formula & symmetry & case & theory & remark & energy of formation [eV per atom] & experimental value \\
\hline
cubic ordered Cs0.5Rb0.5TlCl3 & F-43m, #216 & - & r2SCAN meta-GGA & - & -1.52 & - \\
wolframite indium tantalate & - & - & optB88-vdW & doubtful: it includes the strain energy of another functional's geometry & -2.63 & - \\
tetragonal ordered NaTa0.5Nb0.5O3 & P4mm, #99 & - & vdW-DF2 & doubtful: it includes the strain energy of another functional's geometry & -2.92 & - \\
monoclinic VSnS4 & C2/m, #12 & 2D form, layer count 1 & DFT-LDA & - & -0.62 & - \\
Zr2AuSe4 & Fd-3m & - & GGA-PBEsol & - & -1.01 & - \\
monoclinic BiSb3Se2Te4 & Cm, #8 & - & PBEsol+D3(BJ) & doubtful: it includes the strain energy of another functional's geometry & -0.22 & - \\
Ru4Co2CuNiAl4 & C2/m & - & DFT-LDA & doubtful: it includes the strain energy of another functional's geometry & -0.27 & - \\
MoSeTe & P21/m & sheet, 1 layer & PBE+D3(BJ) & - & -0.34 & - \\
monoclinic ordered MoS0.75Te0.5Se0.75 & Pm, #6 & - & PET-OMat-S (machine-learned potential) & doubtful: it includes the strain energy of another functional's geometry & -0.64 & - \\
hexagonal PbSiC2 & P6_3mc, #186 & - & GGA-PBE & - & 0.84 & - \\
tetragonal cesium tetrabromopalladate(II) & P4/mmm, #123 & - & DFT-LDA & doubtful: it includes the strain energy of another functional's geometry & -1.41 & - \\
hexagonal ordered GaSe0.5S0.5 & P6_3mc, #186 & 2D form, layer count 1 & PBE+D3(BJ) & - & -0.59 & - \\
monoclinic Sc3In2GaN6 & C2/m, #12 & - & SevenNet-l3i5 (machine-learned potential) & - & -0.85 & - \\
cubic cesium silver indium chloride & - & - & DFT-LDA & - & -1.82 & - \\
hexagonal Hf2NbMo3N6 & P-62m, #189 & - & PET-OMat-S (machine-learned potential) & - & -0.91 & - \\
Bi5Sb3S6Se6 & - & 2D form & rVV10 & - & -0.30 & - \\
rhombohedral SnSb2Te4 & R-3m, #166 & - & rev-vdW-DF2 & - & -0.18 & formation enthalpy = -140.4 kJ/mol (298 K, EMF) \\
orthorhombic In3PAsSb & Imm2, #44 & - & GGA-PBE & doubtful: it includes the strain energy of another functional's geometry & -0.17 & - \\
monoclinic Ga6Al5InAs3Sb9 & Cm, #8 & - & r2SCAN meta-GGA & - & -0.30 & - \\
orthorhombic ZrTa2C3 & Immm, #71 & - & GGA-PBE & - & -0.76 & - \\
monoclinic ordered Mg0.5Cd0.5I2 & P2_1/m, #11 & - & PBE+D3 & doubtful: it includes the strain energy of another functional's geometry & -1.04 & - \\
monoclinic Ag3PtAu2 & C2, #5 & - & r2SCAN meta-GGA & - & -0.06 & - \\
sinoite (disilicon dinitride oxide) & - & - & GGA-PBE & doubtful: it includes the strain energy of another functional's geometry & -1.58 & formation enthalpy = -925 kJ/mol (sinoite, 298.15 K) \\
rock-salt cesium fluoride & - & - & GGA-PBEsol & - & -2.66 & formation enthalpy = -530.8 kJ/mol, or -2.751 eV/atom (B1, 298 K) \\